Computed values

Formula & Space group & Case & Theory & Remark & Result \\
\hline
Gd8MnAl7O24 & P-1 & - & r2SCAN meta-GGA & the magnetic order is undecided & magnetic moment 0.6 μB/atom \\
Y3GaO6 & Cmc2_1 & (110)-oriented surface & r2SCAN meta-GGA & on (110), O next to Y, H to O & H2O dissociated-state energy with the fragments next to each other (r2SCAN meta-GGA) -1.67 eV \\